First-principles data

| Compound | Case | Method | Remark | Molecular E_ads, negative for exothermic adsorption [eV] |
|---|---|---|---|---|
| pristine Ru(0001) | MoCl5 adsorbed on a full inhibitor layer of butanethiol (bound by BuSH → C4H9S* + ½ H2; 5.7 per nm²), less one molecule per cell,, 1.57 nm² cell | r²SCAN+rVV10 | not checked against measurements; it binds more strongly between the inhibitors; the adsorbed precursor is ionized, so this holds only at about one per cell | -2.11 |
| a-HfO2 slab with 6.7 surface OH per nm² | tricarbonyl(trimethylenemethane)ruthenium adsorbed on a full inhibitor layer of butylphosphonic acid (bound by BuPO3H2 + OH* → PC4H10O3* + H2O; 3.3 per nm²), 1.19 nm² cell | optB88-vdW//r²SCAN+rVV10 | not checked against measurements; one patch of a glass that a learned potential made | -0.77 |
| amorphous Al2O3 with 7.2 OH per nm² | Mo(CO)6 adsorbed on a full inhibitor layer of butyltrihydroxysilane (bound by Si(nBu)(OH)3 + OH* → SiC4H11O3* + H2O; 3.6 per nm²), less one molecule per cell,, 1.11 nm² cell | HSE06-D3(BJ)//r²SCAN+rVV10 | not checked against measurements; one patch of a glass that a learned potential made; the reference layer relaxed to a lower form; the slab has a lower form | -0.77 |
| a-SiO2 slab with 4.1 surface OH per nm² | H2 adsorbed on a full inhibitor layer of HCOOH (bound by HCOOH + OH* → CHO2* + H2O; 4.1 per nm²), 1.45 nm² cell | r²SCAN+rVV10 | this method missed its lab check on layers' densities and losses; one patch of a glass that a learned potential made; the slab has a lower form | -0.08 |
| (3 NH2 + 1 NH3) per 4 top Al atoms on AlN(0001) | bis(ethylbenzene)molybdenum adsorbed, 1.00 nm² cell | optB88-vdW//r²SCAN+rVV10 | not checked against measurements; a structure isn't fully relaxed; the polar slab has an unscreened field | -1.15 |
| O-terminated TiN(111) with 1 ML O on the sites of the next N layer and H on 1/3 of the O atoms | (cyclopentadienyl)trimethoxohafnium adsorbed, 0.93 nm² cell | rev-vdW-DF2//r²SCAN+rVV10 | not checked against measurements; crowded by its periodic images | -1.35 |
| pristine W(110) | (cyclopentadienyl)tris(dimethylamido)hafnium adsorbed on a full inhibitor layer of CF3COOH (bound by CF3COOH → C2OF3* + O* + ½ H2; 3.4 per nm²), 1.48 nm² cell | rev-vdW-DF2//r²SCAN+rVV10 | not checked against measurements; the adsorbed precursor is ionized, so this holds only at about one per cell | -1.15 |
| a-TiO2 slab with 4.1 surface OH per nm² | pyridine adsorbed, 1.46 nm² cell | optB88-vdW//r²SCAN+rVV10 | not checked against measurements; one patch of a glass that a learned potential made | -1.40 |
| amorphous Si3N4, surface groups: 4.3 NH2/nm² + 4.3 NH/nm² | MoO2Cl2 adsorbed on a full inhibitor layer of methanesulfonic acid (bound by MeSO3H + NH2* → CH3SO3* + NH3; 3.4 per nm²), 1.16 nm² cell | optB88-vdW//r²SCAN+rVV10 | not checked against measurements; one patch of a glass that a learned potential made; the slab has a lower form | -0.81 |
| pristine Cu(111) | tetraisopropoxohafnium adsorbed on a full inhibitor layer of aniline (bound by aniline → C6H6N* + ½ H2; 5.4 per nm²), 1.48 nm² cell | optB88-vdW//r²SCAN+rVV10 | not checked against measurements | -1.10 |
| wurtzite-structure (B4) CoO(0001) with 5.7 bridging OH per nm², standing in for the native oxide of cobalt | HfCl4 adsorbed on a full inhibitor layer of aniline (bound by aniline + OH* → C6H6N* + H2O; 3.6 per nm²), 1.40 nm² cell | optB88-vdW//r²SCAN+rVV10 | not checked against measurements; includes a rearrangement of the surface; this method nearly closes the oxide's gap | -2.56 |
| disordered RuO2 layer on Ru(0001), with 3.8 OH per nm² (a model of ruthenium's native oxide) | HfCl4 adsorbed on a full inhibitor layer of bis(dimethylamino)dimethylsilane (bound by SiMe2(NMe2)2 + H* → SiC4H12N* + C2H7N; 1.9 per nm²), less one molecule per cell,, 1.57 nm² cell | r²SCAN+rVV10 | not checked against measurements; one patch of a glass that a learned potential made | -2.09 |